Computed values

At the PET-OMat-S (machine-learned potential) level, Pd2CuIn (I4/mmm) (remark: without LO-TO splitting) shows a highest phonon wavenumber at q = 0 (without LO–TO splitting) of 193 cm^-1.

At the SevenNet-l3i5 (machine-learned potential) level, tetragonal ordered Ta₁.₅Nb₀.₅Mn (P4/mmm) (remark: without LO-TO splitting) shows a highest phonon wavenumber at q = 0 (without LO–TO splitting) of 194 cm^-1.

At the DFT (PBEsol) level, tetragonal CrTiZrN₃ (I4mm) (remark: without LO-TO splitting) shows a highest phonon wavenumber at q = 0 (without LO–TO splitting) of 684 cm^-1.

According to PET-OMat-S (machine-learned potential), ZrTaAg (P4/nmm) (remark: without LO-TO splitting) has a highest phonon wavenumber at q = 0 (without LO–TO splitting) of 183 cm^-1.

At the PET-MAD-S 1.6 (machine-learned potential) level, tetragonal Cs₂SnCl₄Br₂ (I4/mmm) (remark: without LO-TO splitting) shows a highest phonon wavenumber at q = 0 (without LO–TO splitting) of 283 cm^-1.

At the DFT (PBEsol) level, monoclinic CoNi₂Sn₄ (C2/m) (remark: without LO-TO splitting) shows a highest phonon wavenumber at q = 0 (without LO–TO splitting) of 259 cm^-1.

According to DFT (PBEsol), orthorhombic V₁₁Co (Immm) (remark: without LO-TO splitting) has a highest phonon wavenumber at q = 0 (without LO–TO splitting) of 306 cm^-1.

According to DFT (PBEsol), TiMnCoGe (F-43m) (remark: without LO-TO splitting) has a highest phonon wavenumber at q = 0 (without LO–TO splitting) of 284 cm^-1.

At the PET-OMat-S (machine-learned potential) level, tetragonal Zr₂MnCu (P4/mmm) (remark: without LO-TO splitting) shows a highest phonon wavenumber at q = 0 (without LO–TO splitting) of 234 cm^-1.

At the PET-MAD-S 1.6+D3(BJ) (machine-learned potential) level, Fr2NaAsBr6 (Fm-3m) (remark: without LO-TO splitting) shows a highest phonon wavenumber at q = 0 (without LO–TO splitting) of 191 cm^-1.

At the DFT (PBEsol) level, tetragonal HfTa₂Mn₃ (P4/mmm) (remark: without LO-TO splitting) shows a highest phonon wavenumber at q = 0 (without LO–TO splitting) of 285 cm^-1.

At the DFT (PBEsol) level, trigonal CaLa₂Te₃ (P3̄m1) (remark: without LO-TO splitting) shows a highest phonon wavenumber at q = 0 (without LO–TO splitting) of 170 cm^-1.

At the PET-OMat-S (machine-learned potential) level, tetragonal AgIn₂Sn₂ (I4mm) (remark: without LO-TO splitting) shows a highest phonon wavenumber at q = 0 (without LO–TO splitting) of 97 cm^-1.

At the SevenNet-0 (machine-learned potential) level, tetragonal CaMg₂Cu₄ (I4/mcm) (remark: without LO-TO splitting) shows a highest phonon wavenumber at q = 0 (without LO–TO splitting) of 275 cm^-1.

At the PET-OMAD-S (machine-learned potential) level, SrLaGe4 (I-4m2) (remark: without LO-TO splitting) shows a highest phonon wavenumber at q = 0 (without LO–TO splitting) of 262 cm^-1.

At the PET-MAD-S 1.6 (machine-learned potential) level, tetragonal ordered Zr₀.₅Ti₁.₅Ge (I4mm) (remark: without LO-TO splitting) shows a highest phonon wavenumber at q = 0 (without LO–TO splitting) of 323 cm^-1.